{"formula": "4H-SiC", "sg": "P6_3mc, hexagonal", "case": "F_i-Cl_C pair, 4H polytype, charge -1, spin 1/2, on the hexagonal site of C, about C1 symmetry, nucleus: F with 1 Si at 1.77 Å, part of the defect, 2.84 Å from the atom with the most spin", "xc": "HSE06", "remark": "in a test radical the isotropic part was over 25% off the all-electron value", "principal ¹⁹F hyperfine value (smallest in size) [MHz]": -0.45, "principal ¹⁹F hyperfine value (middle in size) [MHz]": -4.11, "principal ¹⁹F hyperfine value (largest in size) [MHz]": -4.41, "core-polarization part of the isotropic ¹⁹F hyperfine coupling [MHz]": 0.15}
{"formula": "monoclinic ZrO2", "sg": "P21/c", "case": "Cl on O's site next to interstitial F, charge +1, spin 1/2, on the O site with 3 Zr at a mean 2.09 Å, about C1 symmetry, nucleus: F with 3 Zr at 2.19 to 2.50 Å, 1 O at 2.40 Å and 1 Cl at 2.49 Å, part of the defect, 3.96 Å from the atom with the most spin", "xc": "HSE06", "remark": "this charge is never the stable one; in a test radical the isotropic part was over 25% off the all-electron value", "principal ¹⁹F hyperfine value (smallest in size) [MHz]": -4.32, "principal ¹⁹F hyperfine value (middle in size) [MHz]": -4.90, "principal ¹⁹F hyperfine value (largest in size) [MHz]": 29.9, "core-polarization part of the isotropic ¹⁹F hyperfine coupling [MHz]": -6.86}